DFT results

| formula | symmetry | case | method | result |
|---|---|---|---|---|
| TiCoAl | I4mm, tetragonal | -1.5% [001] uniaxial strain | WC | density of states within about 0.2 eV of the Fermi energy 0.973 states/eV per atom; mean carrier speed at the Fermi energy 2.195 10⁵ m/s |
| RhPt2Cu | Pmmm, orthorhombic | same cell size and shape as CoPt2Cu | HSE06 | density of states within about 0.2 eV of the Fermi energy 0.714 states/eV per atom; mean carrier speed at the Fermi energy 3.656 10⁵ m/s |
| YPt2Li | I4/mmm, tetragonal | - | M06-SX | density of states within about 0.2 eV of the Fermi energy 0.238 states/eV per atom; mean carrier speed at the Fermi energy 10.17 10⁵ m/s |
| Co3Si2 | R-3m, rhombohedral | - | HSE06 | density of states within about 0.2 eV of the Fermi energy 0.144 states/eV per atom; spin polarization P close to the Fermi level 69.24 %; largest local spin magnetic moment μ_spin 1.589 Bohr magnetons |
| TiRh4 | I4/mmm | - | PBEsol | density of states within about 0.2 eV of the Fermi energy 1.237 states/eV per atom; arithmetic mean of the Voigt and Reuss shear moduli 92.46 GPa; Young's modulus (Voigt–Reuss–Hill average) 247.4 GPa; elastic constant C11 401.1 GPa; elastic constant C12 138.5 GPa; elastic constant C13 208.6 GPa |
| TaRh2 | Cmcm, orthorhombic | -3.6% biaxial strain in (010), no Poisson relaxation | PBEsol | density of states within about 0.2 eV of the Fermi energy 0.633 states/eV per atom; strain-induced change in total energy 82.02 meV/atom; half-trace of the in-plane stress tensor (compression negative) -27.07 GPa |
| W2SnP | P4mm, tetragonal | - | PBEsol | density of states within about 0.2 eV of the Fermi energy 0.514 states/eV per atom; mean carrier speed at the Fermi energy 4.177 10⁵ m/s; arithmetic mean of the Voigt and Reuss shear moduli 117.3 GPa; Young's modulus (Voigt–Reuss–Hill average) 288.1 GPa; elastic constant C11 313.5 GPa; elastic constant C12 130.8 GPa |
| PdCu7 | Fm-3m, cubic | - | LDA+SOC | density of states within about 0.2 eV of the Fermi energy 0.286 states/eV per atom |